Calculated properties

- BiOI/MoSi2N4 bilayer: r2SCAN+rVV10 interlayer binding energy 15.38 meV Å⁻², interlayer separation 3.52 Å, interface dipole 0.048 eV
- amorphous La0.7Sc0.3O1.29N0.14 on GaN: dielectric-dependent PBE0 (remark: a learned potential made the glass) theoretical dielectric film band gap (E_g) 3.939 eV
- MoSi2-type TaNi2(001)/tetragonal InGaSb2(001) [zincblende (100)] junction: r2SCAN+rVV10 (remark: this method failed a lab check: work of separation) ideal work of separation 2.73 J/m2
- Te solute in Pt at 450 K: r²SCAN GB segregation energy at the energetically preferred site -1.245 eV, solute misfit volume 6.070 Å3
- Fddd TiSi2(111) on C2221 BaNb2O6(001): r2SCAN+rVV10 with HSE06 band edges (remark: this method failed a lab check: a barrier's change between two metals on one substrate) Schottky barrier to the conduction band 0.43 eV, Schottky barrier to the valence band 3.91 eV
- bcc Ta(110)/orthorhombic FeP2(010) junction: r2SCAN+rVV10 (remark: this method failed a lab check: work of separation) ideal work of separation 3.84 J/m2
- crystalline ReTa–a-Al2O3 interface, with 4.5 interfacial O atoms per nm²: r²SCAN (remark: a learned potential made the glass) Φ_m,vac (separated metal slab) 5.131 eV, unrelaxed W_ad 2.482 J/m2
- C15 NdMg2(111)/tetragonal ZrO2(101) junction: r2SCAN+rVV10 (remark: this method failed a lab check: work of separation) ideal work of separation 1.38 J/m2